DFT results

Compound; Symmetry; Case; Theory; Result
Mg4NiRh; P2/m; -; OFR2; "DOS within ~0.4 eV of EF 0.390 states/eV per atom; Mg2Rh–Mg2Ni mixing energy (I4/mmm endmembers as reference) -1.546 meV atom⁻¹"
LaCoAs; I4_1md; in the unit cell of LaRhAs; DFT (PBEsol); net spin moment 0.1 μ_B/atom
Co2C; Pnnm; +2.4% [100] uniaxial strain; r2SCAN meta-GGA; "DOS within ~0.2 eV of EF 0.958 states/eV per atom; strain energy per atom 3.554 meV atom⁻¹; σ_uniaxial (tensile > 0) 5.331 GPa"
RbNaMgO2; C2/c; at 20 GPa; MACE-MPA-0 (machine-learned potential); volume 13 Å^3/atom
Ta2WIr; Fm-3m; -; mBEEF; calculated Eg 0.0 eV
Sc3SiC; Pm-3m; -; DFT-LDA; volume 16 Å^3/atom
SrAg2PbCl6; R-3; at 4.5 GPa; PET-OMat-S (machine-learned potential); volume 26 Å^3/atom
Mn2FeSi; P4/mmm; -; DFT-LDA; net spin moment 0.7 μ_B/atom
SrPbSe2; R-3m; -; DFT (PBEsol); me* 0.20 m_0
Zn5SeTe4; I-4; -; r2SCAN meta-GGA; enthalpy of formation -0.6 eV atom⁻¹
In5Ga2P5As2; R3m; -; PET-MAD-S 1.6 (machine-learned potential); bulk modulus B0 64 GPa
WMoGe4; P4/mmm; -; HSE06 hybrid DFT; calculated Eg 0.0 eV